Calculated properties

| formula | symmetry | case | functional | remark | result |
|---|---|---|---|---|---|
| ZnRu2V | Immm, no. 71 | - | PET-OMAD-S (machine-learned potential) | - | bulk modulus 235 GPa |
| AgSrP | P6_3/mmc, no. 194 | - | LDA | doubtful: it includes the strain energy of another functional's geometry | formation energy -0.85 eV per atom |
| BiZnCu | Cmcm, no. 63 | two-dimensional structure, 2L | r²SCAN+D3(BJ) | - | calculated band gap 0.00 eV |
| PtZrSe2Te2 | Cm, no. 8 | - | rev-vdW-DF2 | - | volume 25.5 Å³ per atom |
| ZrSn2Se6 | R-3 | sheet, 3 layers | r²SCAN+D3(BJ) | - | electron affinity 5.78 eV |
| Hf3Zr2C2N3 | C2/m | Sn substituting for Zr, 1 in 6 | HSEsol+SOC | - | density of states within about 0.4 eV of the Fermi level 0.197 states/eV per atom |
| Na2AgCl3 | I4/mmm | (110) surface, 11.1 Å film | HSE | - | calculated smallest direct gap 4.301 eV |
| wolframite indium orthotantalate | - | Si on the O site (SiO) (next to 1 In and 2 Ta), substitution level 1/16 | BLYP | - | substitution energy 6.97 eV |
| Zr2HfSiC4 | P3m1, no. 156 | Lu on the Zr site (LuZr) (site 2 of 2), 12.5% Lu doping | vdW-DF2 | - | calculated widest gap near the Fermi level 0.867 eV; calculated gap between filled and empty levels 0.000 eV |
| Zr4S7Se | Cm, no. 8 | two-dimensional structure, thickness 1 layer | HSE06+D3 | - | electron affinity 5.09 eV |
| In3NPSb | Cm, no. 8 | - | SCAN+rVV10 | - | density of states within about 0.4 eV of the Fermi level 0.172 states/eV per atom |
| AlV3C2 | P6_3/mmc, no. 194 | neutral Al-on-vanadium antisite defect (Al_V) (3-fold site), 48-atom simulation cell | r²SCAN | - | mean outward shift of the defect site's first shell of neighbours 0.035 Å; largest shift of a host atom 0.047 Å |
| PtCo3Rh | - | (11-20)-oriented slab, ~8 Å thick, outermost Rh replaced by Ni | HISS | - | density of states within about 0.2 eV of the Fermi level 0.216 states/eV per atom; spin polarisation near the Fermi level 13.94 %; largest spin moment on one atom 2.352 μB |
| gahnite (zinc aluminate) | - | C on the Zn site (CZn), substitution level 1/8 | r²SCAN | - | lattice constant a 8.107 Å; mean distance from the doped site to its 4 nearest neighbours 1.966 Å; change in volume per atom 0.964 % |
| Rb4K2AsBi | P3m1, no. 156 | - | SCAN+rVV10 | - | volume 44.5 Å³ per atom |
| BaInBi4 | F-43m | - | BEEF-vdW | doubtful | density of states within about 0.4 eV of the Fermi level 0.572 states/eV per atom |